Computed values

PBEsol predicts that Ca5GeSi2(1 0 3) surface [I4/mcm] has a surface energy of 0.9 J/m². r²SCAN gives Sr3Al8 intermetallic [Immm] a mean ε2 of the transitions between bands from 800 to 2500 nm of 21.9, a mean absorption of a small sphere in water from 700 to 1350 nm of 5.9 μm² per μm³ and a mean absorption of a small sphere in water from 400 to 700 nm of 14.0 μm² per μm³. HSE06 gives Al2GeTe [I-42d] a calculated band gap of 1.6 eV. PBEsol predicts that CrRu3 intermetallic [P63/mmc] has a formation energy of 0.0 eV per atom. r²SCAN gives ZnAlPSe(01-18) surface [R3m] a surface energy of 0.7 J/m². r²SCAN+rVV10 predicts that Nd2O2(O2) [C2/m] (remark: 4f moments left out) has a magnetic moment of 0.0 μB per atom. r²SCAN+rVV10 gives AgCuZnSiTe4 [I-4] (temperature: 300) a lattice thermal conductivity along c at 300 K by the Boltzmann equation in r2SCAN of 3.01 W/(m K). HSE06 predicts that YCuSeS [P3m1] has a calculated least direct gap of 2.85 eV, a calculated band gap with spin-orbit coupling of 2.25 eV, a density of 4.94 g/cm³ and an energy above competing phases of -4 meV/atom.